rearranged form of amorphous HfO2 with F, then modified (added HF: 5.0 per nm²), recoil ejection of HF from the surface, kick along the outward normal to the group HF as a whole, which has 1 F-Hf bond to the surface and whose F lies 2.49 Å below the highest atom, 1.19 nm² cell at 0 K, one trajectory after a recoil of 1.587 eV; r2SCAN molecular dynamics (remark: may be off, as the trajectory didn't conserve energy well; a learned potential made the glass); rise of the HF (at 13.3 fs) 0.500 Å; rise of the HF (at 28.3 fs) 1.00 Å; rise of the HF (at 46.3 fs) 1.54 Å; rise of the HF (at 64.3 fs) 2.01 Å; rise of the HF (at 85.3 fs) 2.50 Å; rise of the HF (at 109.3 fs) 3.01 Å